First-principles data

r2SCAN ΔSCF gives a fluorine substitutional on oxygen (F_O) in tetragonal strontium titanium oxide (charge +1, on the O site with 2 Ti at 1.96 Å and 4 Sr at 2.67 to 2.85 Å, atom: Sr with 11 O at 2.66 to 2.86 Å and 1 F at 2.67 Å, 2.7 Å from the defect) (remark: such values missed their lab check, which had only other elements) a change in strontium 3d binding energy from its perfect-crystal value of 0.12 eV, a Sr 3d BE shift due to initial-state effects, relative to the perfect lattice of 0.09 eV and a ΔEB(Sr 3d) due to final-state effects (vs. the pristine host) of 0.03 eV.